BaAuSn3 in I4mm; r2SCAN meta-GGA; superconducting temperature at other mu star (0.10): 0.00 K; superconducting temperature at other mu star (0.16): 0.00 K
Hf2PdSb3 in P-4m2; PBEsol+SOC; superconducting temperature at other mu star (0.10): 1.8 K; superconducting temperature at other mu star (0.16): 0.61 K